| crystal | space group | system | functional | calculated band gap E$_g$ [eV] |
|---|---|---|---|---|
| orthorhombic intermetallic Au$_3$Bi | #59 | (100) surface plane, 7.0 Å thick layer | MS2 | 0.00 |